With r²SCAN+rVV10, we obtain for trigonal Ta$_{2}$C(0001) on top of rhombohedral PtTe(0001) a work of interfacial separation of 2.35 J/m^2, a shortest nearest-neighbor distance across the interface of 2.68 Å and a contact potential difference Φ(Ta$_{2}$C) − Φ(PtTe) of 0.31 eV.

With r2SCAN, we obtain for boron occupying the silicon site at the interface of GaP grown on (001)-oriented silicon (areal density 1.69 × 10¹⁴ cm⁻²) a relative energy E$_{rel}$ on an interior Si lattice site (main interface site taken as zero) of 0.24 eV, an energy at the substitutional site in the seventh Si atomic layer relative to the main interface site of 0.21 eV, a relative energy (Si site in the 3rd Si atomic layer vs. main interface site) of 0.16 eV, an E$_{rel}$ (substitutional, Si atomic layer 2, main interface site = 0) of 0.00 eV and a relative energy when substituting for Si in the first Si atomic layer (main interface site = 0) of 0.20 eV.

With HSE06, we obtain for Ga in place of Ge or Si at the interface of Ge on Si(110) (1.59×10¹⁴ per cm²) a relative energy E$_{rel}$ on an interior Si lattice site (main interface site taken as zero) of 0.52 eV, a relative energy when substituting for Ge in the first Ge atomic layer (main interface site = 0) of 0.09 eV, an E$_{rel}$ (substitutional, Ge atomic layer 2, main interface site = 0) of 0.00 eV and a relative energy E$_{rel}$ on an interior Ge lattice site (main interface site taken as zero) of -0.07 eV.

Calculations on a tetragonal ZnGeAs$_{2}$(100)/tetragonal AlGaAs$_{2}$(001) [zincblende (100)] junction, coincidence cell 3 with r²SCAN+rVV10 (remark: not checked against measurements) yield a valence-band offset (ZnGeAs$_{2}$ minus AlGaAs$_{2}$) of 0.38 eV and a conduction-band offset (ZnGeAs$_{2}$ minus AlGaAs$_{2}$) of -0.40 eV.

With r²SCAN+rVV10, we obtain for trigonal BaMg$_{2}$As$_{2}$(0001) on top of orthorhombic La$_{2}$TiO$_{5}$(001) a work of interfacial separation of 1.48 J/m^2, a shortest nearest-neighbor distance across the interface of 1.97 Å and an interface dipole barrier of 1.29 eV.

With r²SCAN+rVV10 with HSE06 band edges, we obtain for Im-3 IrAs3(100) on P4/nmm NdOBr(001) (remark: 4f levels left out) a valence-band offset (IrAs$_{3}$ minus NdOBr) of 2.79 eV and a conduction-band offset (IrAs$_{3}$ minus NdOBr) of -1.98 eV.

With r²SCAN+rVV10, we obtain for I-4 Ni3P(101) on P-3m1 Sc2C(01-11) a work of interfacial separation of 3.35 J/m^2, a shortest nearest-neighbor distance across the interface of 1.80 Å and a contact potential difference Φ(Ni$_{3}$P) − Φ(Sc$_{2}$C) of 1.88 eV.

Calculations on Cmcm TiSi2(010) on P21/m Bi2In4S9(100) with r²SCAN+rVV10 (remark: this method failed a lab check: work of separation) yield a work of interfacial separation of 1.22 J/m^2.

Calculations on In$_{0.5625}$Al$_{0.4375}$As$_{0.3125}$P$_{0.6875}$/In$_{x}$Ga$_{1-x}$P (x = 0.6875) on a (001) InP substrate with HSE06 + SOC yield a conduction-band offset (In$_{0.6875}$Ga$_{0.3125}$P minus In$_{0.5625}$Al$_{0.4375}$As$_{0.3125}$P$_{0.6875}$) of -0.358 eV, a valence-band offset (In$_{0.5625}$Al$_{0.4375}$As$_{0.3125}$P$_{0.6875}$ minus In$_{0.6875}$Ga$_{0.3125}$P) of -0.113 eV, a calculated band gap of In$_{0.5625}$Al$_{0.4375}$As$_{0.3125}$P$_{0.6875}$ of 1.800 eV and a calculated band gap of In$_{0.6875}$Ga$_{0.3125}$P of 1.329 eV.

Calculations on PbSnO$_{3}$/KNbO$_{3}$ on a (001) KNbO$_{3}$ substrate with a dielectric-dependent hybrid + SOC (remark: this method failed a lab check: barrier for electrons) yield a conduction-band offset (KNbO$_{3}$ minus PbSnO$_{3}$) of -0.670 eV.

With r²SCAN with HSE06 band edges, we obtain for TiTe in contact with 3C-SiC(100) (remark: this method failed its lab check) an n-type Schottky barrier of 0.36 eV and a p-type Schottky barrier of 1.86 eV.

With r²SCAN+rVV10 with HSE06 band edges, we obtain for a rhombohedral MgTiO$_{3}$(10$\bar{1}$4)/cubic SrZrO$_{3}$(110) junction a valence-band offset (MgTiO$_{3}$ minus SrZrO$_{3}$) of -0.45 eV and a conduction-band offset (MgTiO$_{3}$ minus SrZrO$_{3}$) of -0.03 eV.